DFT results

When monoclinic SnGe4Si (#8) is calculated with HSE, the computed E_gap is 0.67 eV. We ran optB86b-vdW on orthorhombic YNiIn2 (#63) and found that its electronic DOS in a window of about ±0.4 eV centered on the Fermi energy is 0.496 states/eV per atom. When TiNbMo2 (Fm-3m) is calculated with MS-PBEl, the electronic DOS in a window of about ±0.4 eV centered on the Fermi energy is 1.165 states/eV per atom. We ran SevenNet-l3i5 (machine-learned potential) on tetragonal Co4NiSi10 (#139) and found that its Voigt–Reuss–Hill shear modulus is 35.82 GPa, its modulus of elasticity (Hill average) is 100.7 GPa, its elastic stiffness constant C11 is 237.2 GPa, its elastic stiffness constant C12 is 130.0 GPa, its elastic stiffness constant C13 is 164.4 GPa and its elastic stiffness constant C33 is 201.7 GPa. We ran r²SCAN on tetragonal La4Ni8AgAuSb6 (#121) and found that its computed E_gap is 0.00 eV. When tetragonal Ta4NbIr5 (#123) is calculated with PET-OMat-S (machine-learned potential), the Voigt–Reuss–Hill shear modulus is 97.30 GPa, the modulus of elasticity (Hill average) is 259.2 GPa, the elastic stiffness constant C11 is 402.9 GPa, the elastic stiffness constant C12 is 158.8 GPa, the elastic stiffness constant C13 is 190.1 GPa and the elastic stiffness constant C33 is 432.7 GPa. We ran N12 on a neutral vacancy on the sulfur sublattice in trigonal La3Te2S (#164) (24-atom cell, μi = μi(pure element)) (remark: doubtful: it includes the strain energy of another functional's geometry) and found that its energy of formation is 4.50 eV. When L12 Pd3Sn (Pm-3m) is calculated with rev-vdW-DF2 (remark: doubtful: it includes the strain energy of another functional's geometry), the heat of formation is -0.50 eV/atom. We ran r²SCAN on a (101)-oriented surface of tetragonal Fe3Co2Pd (#123) (10.4 Å thick) and found that its electronic DOS in a window of about ±0.2 eV centered on the Fermi energy is 0.487 states/eV per atom, its spin polarisation near the Fermi level is -48.41 % and its maximum site-projected spin moment is 3.209 Bohr magnetons. When a (10-10)-oriented surface of hexagonal silver monofluoride (AgF) (#194) (10.6 Å thick) is calculated with HSE12 (remark: doubtful), the computed minimum direct band gap is 1.966 eV. In experiments on bulk AgF (Fm-3m), the smallest direct gap is 4.63 eV (single crystal, direct transition at zone centre). When a (010)-oriented surface of triclinic PdGaF6 (#2) (7.5 Å thick) is calculated with r²SCAN+SOC, the electronic DOS in a window of about ±0.2 eV centered on the Fermi energy is 0.671 states/eV per atom. When a neutral strontium self-interstitial in hexagonal SrPt2Zn3 (#191) (36-atom cell, μi = μi(pure element)) is calculated with r²SCAN+D3(BJ) (remark: doubtful: it includes the strain energy of another functional's geometry), the energy of formation is 2.54 eV. When tin incorporated on the phosphorus sublattice in rhombohedral Al2NP (#160) (1-in-7 replacement) is calculated with r²SCAN+D3(BJ), the total spin magnetic moment of the cell is 1 Bohr magnetons and the maximum site-projected spin moment is 0.049 Bohr magnetons. When the (101) surface of SrCo2Sb2 (I4/mmm) (8.0 Å film) is calculated with r²SCAN+rVV10, the E_vac − EF is 4.75 eV. When tin incorporated on the silicon sublattice (next to 6 Pt and 3 Ti) in monoclinic Ti3Pt4Si4 (#12) (1-in-12 replacement) is calculated with optPBE-vdW (remark: doubtful: it includes the strain energy of another functional's geometry), the substitution energy is 1.52 eV. When triclinic K4Li3AgTi2S8 (#1) is calculated with GGA-PBEsol, the computed E_gap is 0.25 eV.